DFT results

L10 VPt, under biaxial strain of +2% in the (001) plane, other dimensions fixed by HSE06 hybrid DFT (remark: without LO-TO splitting) -> top zone-centre optical mode 222 cm⁻¹
monoclinic HfZrTi2Ni4Ge4 (Pm, #6) by r2SCAN meta-GGA (remark: without LO-TO splitting) -> top zone-centre optical mode 293 cm⁻¹
tetragonal Ti3Pd5 (P4/mmm, #123), under biaxial strain of +1.6% in the (110) plane, other dimensions fixed by HSE06 hybrid DFT -> calculated energy band gap 0.0 eV
trigonal Ga5Al3P5As3 (P3m1, #156) by GGA-PBEsol (remark: doubtful) -> c-axis κ_lat at room temperature 20.28 W m⁻¹ K⁻¹
monoclinic BaAgBiSeS2 (Pm, #6) by MS2 (remark: doubtful: it includes the strain energy of another functional's geometry) -> alloy formation enthalpy from the P21/m parent compounds BaAgBiSe3 and BaAgBiS3 13.86 meV per atom
tetragonal W3Mo5 (P4/mmm, #123) by r2SCAN meta-GGA (remark: without LO-TO splitting) -> top zone-centre optical mode 260 cm⁻¹
cubic ZrRuTe (F-43m, #216) by PET-OMat-S (machine-learned potential) -> bulk elastic modulus 119 GPa
AuCOBr (Pmn21), on the lattice of CuCOBr by HSE06+D3 (remark: without LO-TO splitting) -> top zone-centre optical mode 2202 cm⁻¹
orthorhombic Na2SiP2 (Ibam, #72) by GGA-PBEsol -> orientationally averaged effective hole mass (harmonic average) 1.134 m0, VRH shear modulus G 12.67 GPa, Young's modulus (Voigt–Reuss–Hill average) 33.70 GPa, ν_VRH 0.330, longitudinal acoustic velocity (polycrystalline average) 4.890 km/s
orthorhombic K4Ca2Cd2BiSb3 (Fmm2, #42) by GGA-PBEsol -> VRH shear modulus G 12.73 GPa, Young's modulus (Voigt–Reuss–Hill average) 32.08 GPa, maximum zone-centre phonon frequency ω_max of the modelled cell 206.6 cm⁻¹, alloy formation enthalpy from the P-4m2 parent compounds K2CaCdSb2 and K2CaCdBi2 0.898 meV per atom, ν_VRH 0.260, longitudinal acoustic velocity (polycrystalline average) 3.051 km/s
monoclinic Sc6N3S2O (C2/m, #12) by SevenNet-l3i5 (machine-learned potential) (remark: without LO-TO splitting) -> top zone-centre optical mode 482 cm⁻¹
tetragonal CaLaRu2Sn2 (P4mm, #99), ε_biax = +4.5% in the (001) plane by r2SCAN meta-GGA -> unit cell dimension a 4.798 Å, c-axis length 6.801 Å, crystal density 6.559 g/cm^3, mean nearest-neighbor separation 2.871 Å, distance from ruthenium to the closest atom in its first coordination shell 2.749 Å, longest center-to-vertex distance in the Ru coordination polyhedron 2.750 Å
AlGa3P3Sb (P3m1) by GGA-PBEsol -> frequency of the lowest Γ-point optical mode (negative values denote imaginary frequencies) 41.47 cm⁻¹, directionally averaged lattice thermal conductivity κL at room temperature 19.08 W m⁻¹ K⁻¹, phonon thermal conductivity κph in the plane normal to c at room temperature 23.84 W m⁻¹ K⁻¹, κl,avg (300 K, no isotope scattering) 19.47 W m⁻¹ K⁻¹
tetragonal InScCu2O2Te2 (P4mm, #99), at a pressure of 15 GPa by PET-OMat-S (machine-learned potential) -> atomic volume 15 A^3/atom
cubic MgO2 (magnesium dioxide) (Pa-3, #205), ε_biax = -1% in the (001) plane by r2SCAN meta-GGA -> atomic volume 9 A^3/atom
orthorhombic Zr4RuCu (Cmmm, #65), under biaxial strain of +1% in the (100) plane, other dimensions fixed by HISS -> electronic density of states near the Fermi level (within about 0.2 eV) 0.504 states/eV per atom, strain energy per atom 3.669 meV per atom, mean in-plane stress σ∥ (positive = tensile) 2.983 GPa
Ni2CuAl (P4/mmm) by GGA-PBEsol -> frequency of the lowest Γ-point optical mode (negative values denote imaginary frequencies) 185.4 cm⁻¹, basal-plane ρe-ph at room temperature 10.83 μΩ cm, e-ph resistivity at room temperature (I ∥ c) 6.316 μΩ cm, e-ph coupling constant 0.110, electronic MFP λe (T = 300 K) 21.73 nm
tetragonal Ti4Pt4SnSi3 (I-42m, #121) by GGA-PBEsol -> calculated energy band gap 0.9 eV
rhombohedral LiScSnPbO6 (R3, #146) by r2SCAN meta-GGA -> crystal density 6.519 g/cm^3, mean nearest-neighbor separation 2.058 Å, unit cell dimension a 5.376 Å, c-axis length 14.46 Å, average bond length from Pb to its 6 closest atoms 2.190 Å, average bond length from Sn to its 6 closest atoms 2.082 Å
monoclinic AgCdBi (C2/m, #12) by MACE-MPA-0 (machine-learned potential) (remark: doubtful: it relaxed to a cell whose proportions differ from the given one's by over 8%) -> atomic volume 26 A^3/atom
cubic MnCoNiMg (F-43m, #216) by r2SCAN meta-GGA -> crystal density 6.479 g/cm^3, mean nearest-neighbor separation 2.540 Å, unit cell dimension a 5.866 Å, average distance from the Mg site to its 8 nearest neighbors 2.540 Å
rhombohedral Ag2AlIn (R3m, #160) by PET-MAD-S 1.6 (machine-learned potential) -> VRH shear modulus G 20.41 GPa, Young's modulus (Voigt–Reuss–Hill average) 55.56 GPa, elastic modulus C11 113.4 GPa, elastic modulus C12 50.71 GPa, elastic modulus C13 41.21 GPa, elastic modulus C33 108.2 GPa
monoclinic Si2STeSe2 (Cm, #8) by PET-MAD-S 1.6+D3(BJ) (machine-learned potential) -> frequency of the lowest Γ-point optical mode (negative values denote imaginary frequencies) 49.54 cm⁻¹
Hf3Se4Te2 (C2/m), -1.5% biaxial strain in the (100) plane by HSE06+D3(BJ) -> atomic volume 25 A^3/atom
rhombohedral Cd5SSeTe3 (R3m, #160), uniaxial [0001] strain of -1.6% by DFT-LDA -> strain energy per atom 1.390 meV per atom, axial stress under uniaxial loading (tensile positive) -0.914 GPa
AgTe2S (Cm) by r2SCAN meta-GGA (remark: doubtful) -> e-ph coupling constant 1.732
tetragonal In2Te3 (indium sesquitelluride) (I41md, #109) by PET-OMat-S (machine-learned potential) -> formation energy per atom -0.3 eV/atom; vs experimental value: In2Te3 (F-43m): formation enthalpy = -47 kcal/mol (298 K)
ThCr2Si2-type SrCo2Si2 by SevenNet-l3i5 (machine-learned potential) -> formation energy per atom -0.5 eV/atom
orthorhombic PtMn3B2 (Fmm2, #42) by HSE06 hybrid DFT -> electronic density of states near the Fermi level (within about 0.2 eV) 0.252 states/eV per atom, spin polarisation of the electronic states near the Fermi level 2.58 %, maximum site-projected spin moment 3.909 Bohr magnetons
SrAlO3 (Pm-3m) by PBEsol+SOC -> electronic density of states near the Fermi level (within about 0.4 eV) 0.728 states/eV per atom
orthorhombic NbCu2 (Immm, #71) by MS-PBEl (remark: doubtful: the k-mesh, or the interpolation on it, may be too coarse) -> electronic density of states near the Fermi level (within about 0.2 eV) 0.508 states/eV per atom, average Fermi velocity 4.034 10⁵ m/s
orthorhombic In4As3Sb (Amm2, #38) by GGA-PBEsol -> atomic volume 30 A^3/atom